At the r²SCAN level, Zr6Sn2Si (space group P-62m) shows a colour CIELAB (L*) of 74, a colour CIELAB (a*) of 11, a colour CIELAB (b*) of 5 and a colour CIELAB (C*) of 13.
At the r²SCAN level, Zr3C (space group Immm) shows a colour CIELAB (L*) of 73, a colour CIELAB (a*) of 1, a colour CIELAB (b*) of -1 and a colour CIELAB (C*) of 1.
At the r²SCAN level, Ti3TaNi12 (space group P4/mmm) shows a colour CIELAB (L*) of 84, a colour CIELAB (a*) of 4, a colour CIELAB (b*) of -3 and a colour CIELAB (C*) of 5.
At the r²SCAN level, Ca2Au3Ga (space group Cm) shows a colour CIELAB (L*) of 77, a colour CIELAB (a*) of 3, a colour CIELAB (b*) of -5 and a colour CIELAB (C*) of 6.
According to r²SCAN, La5YGa6 (space group Cmmm) has a colour CIELAB (L*) of 83, a colour CIELAB (a*) of -3, a colour CIELAB (b*) of -1 and a colour CIELAB (C*) of 3.
According to r²SCAN, ScCuZn (space group Amm2) has a colour CIELAB (L*) of 80, a colour CIELAB (a*) of 0.00, a colour CIELAB (b*) of 11 and a colour CIELAB (C*) of 11.
According to r²SCAN, Sr2Au3Ga4Sn (space group P-4m2) has a colour CIELAB (L*) of 82, a colour CIELAB (a*) of 0.00, a colour CIELAB (b*) of 6 and a colour CIELAB (C*) of 6.
According to r²SCAN, Ba3Mg3Sn8 (space group Immm) has a colour CIELAB (L*) of 76, a colour CIELAB (a*) of -1, a colour CIELAB (b*) of -2 and a colour CIELAB (C*) of 2.
At the r²SCAN level, TaMo6 (space group R-3) shows a colour CIELAB (L*) of 81, a colour CIELAB (a*) of 1, a colour CIELAB (b*) of -1 and a colour CIELAB (C*) of 2.
At the r²SCAN level, Li5ScPd6 (space group Cmmm) shows a colour CIELAB (L*) of 83, a colour CIELAB (a*) of -4, a colour CIELAB (b*) of 4 and a colour CIELAB (C*) of 6.
At the r²SCAN level, Co2AlGe2 (space group P-3m1) shows a colour CIELAB (L*) of 74, a colour CIELAB (a*) of 0.00, a colour CIELAB (b*) of 5 and a colour CIELAB (C*) of 5.
According to r²SCAN, SrRh2Ge2 (space group I4/mmm) has a colour CIELAB (L*) of 72, a colour CIELAB (a*) of 4, a colour CIELAB (b*) of -2 and a colour CIELAB (C*) of 5.
At the r²SCAN level, VMo4Rh5 (space group Pmmm) shows a colour CIELAB (L*) of 85, a colour CIELAB (a*) of 0.00, a colour CIELAB (b*) of -1 and a colour CIELAB (C*) of 1.
At the r²SCAN level, TaGaAl2 (space group I4/mmm) shows a colour CIELAB (L*) of 79, a colour CIELAB (a*) of -1, a colour CIELAB (b*) of 1 and a colour CIELAB (C*) of 2.
According to r²SCAN, Zr3NbRu4 (space group Pmmm) has a colour CIELAB (L*) of 78, a colour CIELAB (a*) of 1, a colour CIELAB (b*) of 0.00 and a colour CIELAB (C*) of 1.
At the r²SCAN level, Zr6NbBi2 (space group P-62m) shows a colour CIELAB (L*) of 78, a colour CIELAB (a*) of 1, a colour CIELAB (b*) of 5 and a colour CIELAB (C*) of 5.